Simulation summary

Compound; Symmetry; System; Method; Remark; Result
orthorhombic Al4Ni2Ru3Nb; Amm2; -; r2SCAN; -; volume 13.3 Å³ per atom
tetragonal Nb4Ta3; I4/mmm; -; WC; -; computed band gap 0.00 eV
tetragonal Zn2AgMg5; I4/mcm; Cd_Zn, with 25% cadmium; HSE03; -; density of states within about 0.4 eV of the Fermi level 0.302 states/eV per atom
orthorhombic GaIrSc; Pnma; Pb_Ga, sublattice concentration 1/8; r2SCAN; -; substitution energy 1.57 eV
Pt5NiGe3; Amm2; (010) surface, 5.8 Å film; PBEsol; -; work function 5.10 eV
rhombohedral Sn2Si7C; R3m; (11-20)-oriented surface, 3.8 Å thin film; HSE06; -; computed smallest direct gap 0.220 eV
Ti2Pt3S5Se5; Cm; sheet, 2 layers; rVV10; -; cleavage energy 0.43 J/m²
monoclinic Al6Cu2AgNi; Cm; neutral Ag_Al (site 3 of 6), 30-atom simulation cell; HSE03; -; density of states within about 0.4 eV of the Fermi level 0.195 states/eV per atom
monoclinic BaBOF3; P21/c; Si_B, sublattice concentration 1/8; HSE06; -; "lattice constant a 4.757 Å; lattice constant b 15.71 Å; lattice constant c 4.447 Å; mean distance from the doped site to its 4 nearest neighbours 1.677 Å; change in volume per atom 3.353 %"
MnAs2F12; P-1; -; LDA+U; -; net magnetic moment 0.33 μB per atom
Na3VF6; P21/c; Zr substituting for V, 1 in 4; PBEsol; -; "net spin moment of the cell 7 μB; largest spin moment on one atom 1.869 μB"
cubic Hg3MnSe4; P-43m; Au_Mn, sublattice concentration 1/4; PBEsol; -; "density of states within about 0.4 eV of the Fermi level 0.198 states/eV per atom; spin polarisation near the Fermi level 64.25 %; net spin moment of the cell 13.97 μB; largest spin moment on one atom 4.032 μB"
monoclinic Zn3CdS2Se2; Cm; Cu_Cd, sublattice concentration 1/4; r2SCAN; -; "lattice constant a 13.18 Å; lattice constant b 3.949 Å; lattice constant c 6.855 Å; mean distance from the doped site to its 4 nearest neighbours 2.330 Å; change in volume per atom -2.339 %"
triclinic Sc7Mg7P2Se12; P1; intermediate pair; r2SCAN; doubtful: the reference from which the result counts may be unsound; interaction energy of the pair (negative for attraction) 0.015 eV
hexagonal IrV3Zr2; P63/mmc; Hf_Zr, with 25% hafnium; r2SCAN; -; density of states within about 0.4 eV of the Fermi level 0.922 states/eV per atom
HP2-SiS2; -; Te_Si (site 2 of 3), sublattice concentration 1/12; PBEsol; -; substitution energy 2.89 eV
In3Ga3Se4Te2; Cm; sheet, 1 layer; LDA; doubtful; electron affinity 4.26 eV
orthorhombic NiGe; Pnma; -; r2SCAN; -; density of states within about 0.2 eV of the Fermi level 0.280 states/eV per atom
monoclinic Mo5V3N8; P2/m; neutral Vac_V (site 1 of 2), 32-atom simulation cell; HSEsol; -; "net spin moment of the cell 0.123 μB; largest spin moment on one atom 1.672 μB"
trigonal PbRaTeO6; P312; (11-20)-oriented surface, 8.3 Å thin film; GAM; doubtful: it includes the strain energy of another functional's geometry; surface energy 0.79 J/m²
tetragonal AuZr8; I4/mmm; (001)-oriented surface, 6.3 Å thin film; HSEsol; doubtful; density of states within about 0.2 eV of the Fermi level 0.976 states/eV per atom
monoclinic Zn3STeSe; Cc; -; Stillinger-Weber (force field); -; "transverse speed of sound in a polycrystal 2.596 km/s; elastic Debye temperature 300.9 K"
HfZrVS6; P312; sheet, 1 layer; r2SCAN+D3(BJ); -; work function 6.30 eV
orthorhombic GaIn; Cmmm; -; r2SCAN; -; volume 22.2 Å³ per atom